DFT results

Calculations on a freestanding [110]-oriented nanowire, 0.95 nm in diameter, of Al2Sc (#227) (21 atoms/cell, cell formula Al14Sc7, 300 K, I ∥ wire axis) with PBEsol on rescaled r2SCAN geometries (remark: not checked against measurements; the density wasn't fully converged) yield a G_ball of 3.25 G₀, a ballistic conductance per unit cross-sectional area of 0.359 ×10¹⁵ S/m², a Sharvin conductance per unit area relative to the bulk value of 0.659, a CRTA conductivity divided by the bulk value at identical τ of 0.251 and a G↑/(G↑ + G↓) in the ballistic limit (↑ = majority spin) of 52 %.
Calculations on a freestanding [010]-oriented nanowire, 1.02 nm in diameter, of TiSi (#62) (20 atoms/cell, cell formula Ti10Si10, 300 K, I ∥ wire axis) with r2SCAN meta-GGA (remark: not checked against measurements; magnetic here, unlike the bulk, perhaps spuriously; another spin state competes) yield a G_ball of 2.15 G₀, a ballistic conductance per unit cross-sectional area of 0.205 ×10¹⁵ S/m², a Sharvin conductance per unit area relative to the bulk value of 0.814, a CRTA conductivity divided by the bulk value at identical τ of 0.624 and a G↑/(G↑ + G↓) in the ballistic limit (↑ = majority spin) of 54 %.
With RPBE on rescaled r2SCAN geometries, we obtain for a freestanding [0001]-oriented nanowire, 1.25 nm in diameter, of Pt2Al3 (#164) (40 atoms/cell, cell formula Al24Pt16, 300 K, I ∥ wire axis) (remark: not checked against measurements) a ballistic conductance Gb with EF shifted by -0.2 eV of 8.46 G₀, a ballistic conductance Gb with EF shifted by -0.1 eV of 6.81 G₀, a ballistic conductance Gb with EF shifted by +0.1 eV of 7.73 G₀ and a ballistic conductance Gb with EF shifted by +0.2 eV of 7.11 G₀.
Calculations on a freestanding [111]-oriented nanowire, 0.43 nm in diameter, of TaC (#225) (10 atoms/cell, cell formula Ta5C5, 300 K, I ∥ wire axis) with PBEsol + non-self-consistent spin-orbit coupling on rescaled r2SCAN geometries (remark: not checked against measurements; partly reconstructed from the ideal cut; very sensitive to the Fermi level; run without spin, though it may be magnetic) yield a ballistic conductance Gb with EF shifted by -0.2 eV of 1.99 G₀, a ballistic conductance Gb with EF shifted by -0.1 eV of 1.82 G₀, a ballistic conductance Gb with EF shifted by +0.1 eV of 1.00 G₀ and a ballistic conductance Gb with EF shifted by +0.2 eV of 0.999 G₀.
With r2SCAN meta-GGA, we obtain for a free-standing 0.77 nm diameter [001] nanowire of Al3Hf (I4/mmm) (D022 structure, 24 atoms per repeat, as Al18Hf6, 300 K, current along the wire) (remark: not checked against measurements; partly reconstructed from the ideal cut; magnetic here, unlike the bulk, perhaps spuriously; functionals differ widely on its moments; its moments gain little, and may vanish with more k-points) a ballistic conductance Gb with EF shifted by -0.2 eV of 1.78 G₀, a ballistic conductance Gb with EF shifted by -0.1 eV of 2.30 G₀, a ballistic conductance Gb with EF shifted by +0.1 eV of 1.18 G₀ and a ballistic conductance Gb with EF shifted by +0.2 eV of 1.51 G₀.
With RPBE on rescaled r2SCAN geometries, we obtain for a freestanding [0001]-oriented nanowire, 0.87 nm in diameter, of NbSi2 (#180) (27 atoms/cell, cell formula Nb9Si18, 300 K, I ∥ wire axis) (remark: not checked against measurements; partly reconstructed from the ideal cut; functionals differ widely on its moments; very sensitive to the Fermi level) a ballistic conductance Gb with EF shifted by -0.2 eV of 1.48 G₀, a ballistic conductance Gb with EF shifted by -0.1 eV of 0.542 G₀, a ballistic conductance Gb with EF shifted by +0.1 eV of 1.87 G₀ and a ballistic conductance Gb with EF shifted by +0.2 eV of 2.22 G₀.
Calculations on a freestanding [100]-oriented nanowire, 0.78 nm in diameter, of TiSi2 (#63) (12 atoms/cell, cell formula Ti4Si8, 300 K, I ∥ wire axis) with RPBE on rescaled r2SCAN geometries (remark: not checked against measurements) yield a G_ball of 3.16 G₀, a ballistic conductance per unit cross-sectional area of 0.498 ×10¹⁵ S/m², a Sharvin conductance per unit area relative to the bulk value of 1.40, a CRTA conductivity divided by the bulk value at identical τ of 0.990 and a G↑/(G↑ + G↓) in the ballistic limit (↑ = majority spin) of 39 %.
Calculations on a free-standing 1.32 nm diameter [111] nanowire of CoSi (P213) (98 atoms per repeat, as Co49Si49, 300 K, current along the wire) with RPBE on rescaled r2SCAN geometries (remark: not checked against measurements) yield a G_ball of 3.00 G₀, a ballistic conductance per unit cross-sectional area of 0.165 ×10¹⁵ S/m², a Sharvin conductance per unit area relative to the bulk value of 2.15, a CRTA conductivity divided by the bulk value at identical τ of 1.80 and a G↑/(G↑ + G↓) in the ballistic limit (↑ = majority spin) of 59 %.